Calculated properties

Task: estimate the transition-state theory on r²SCAN+rVV10 result for the reaction O-H* + HfCl4 → O-HfCl3* + HCl at a full inhibitor layer of ethanol (bound by EtOH + OH* → C2H5O* + H2O; 5.4 per nm²), less one molecule per cell, on amorphous Al2O3 with 7.2 OH per nm² (1.11 nm² cell, gas at 10 Pa) (remark: not checked against measurements; one patch of a glass that a learned potential made; the slab has a lower form; with estimated vibrations).
Answer: log10 of the site-normalised net rate (s⁻¹) at 150 °C, parallel reactions not considered 1.8, log10 of the site-normalised net rate (s⁻¹) at 250 °C, parallel reactions not considered 3.7 and log10 of the site-normalised net rate (s⁻¹) at 350 °C, parallel reactions not considered 3.6